Within PET-OMat-S+D3(BJ) (machine-learned potential), alpha-N₂SZr₂ ((112̄0) in-plane biaxial strain of +2.4%) is found to have a lowest optical-branch frequency at the BZ center (negative for an imaginary mode) of 149.8 cm^-1.
rhombohedral CuIr in #166 (input structure in space group C2/m) was studied in r2SCAN meta-GGA (remark: doubtful: it includes the strain energy of another functional's geometry), where its formation energy equals 0.09 eV/atom.